Computed values

[DFT (r2SCAN)] Ba3NiNb2O9 (P-3m1): shear modulus of elasticity = 84 GPa, elastic modulus (E) = 212 GPa
[r²SCAN+rVV10] La5Pb2Sn2 (Cmce): shear modulus of elasticity = 20 GPa, elastic modulus (E) = 54 GPa
[DFT (r2SCAN)] Sc3Sb2S (P-3m1), (10-13)-oriented surface: surface energy = 0.67 J m-2
[r²SCAN+rVV10] CaMgGa3 (I-4m2), no spin: volume per atom = 20.4 Å³ per atom
[r²SCAN+rVV10] Sc3Te (Cmcm): bulk modulus B = 71 GPa
[DFT (r2SCAN)] TiGeSi (Cmcm): bulk modulus B = 124 GPa
[hybrid DFT (HSE06)] Cs8Hg7TcH8F48 (Cm): calculated energy band gap = 0.00 eV
[DFT (r2SCAN)] Ag2InGaO4 (P-3m1): calculated minimum direct band gap = 1.70 eV
[DFT (r2SCAN)] Ti2ZnN (P63/mmc), neutral N vacancy: change in total supercell magnetisation on introducing a vacancy = 0.00 Bohr magnetons
[DFT (r2SCAN)] FeCu3Al6 (P3m1): lowest formation energy of an A_B + B_A antisite defect pair = -0.34 eV
[DFT (r2SCAN)] LaMgAuP2 (P3m1): bulk modulus B = 78 GPa
[DFT (r2SCAN)] Zr2Al (I4/mcm): ΔE_f = -0.36 eV atom⁻¹
[DFT (r2SCAN)] CoAl5 (I4/mcm): r.m.s. velocity on the Fermi surface = 4.10 10⁵ m/s, plasma frequency along the a axis = 2.86 eV, b-axis plasma frequency = 2.86 eV, ω_p (E ∥ c) = 2.14 eV
[r²SCAN+rVV10] MgHg3Te4 (P-43m): elongation of the equilibrium morphology = 1, Wulff shape flatness = 1, weighted surface energy γ̄ (Wulff shape) = 0.247 J m-2, formation energy of a 5-nanometer particle = -0.295 eV atom⁻¹
[vdW-DF-cx] Pt2Se3 (R-3m): calculated energy band gap = 0.00 eV
[DFT (r2SCAN)] Ba2PrSbO6 (R-3): volume per atom = 16.0 Å³ per atom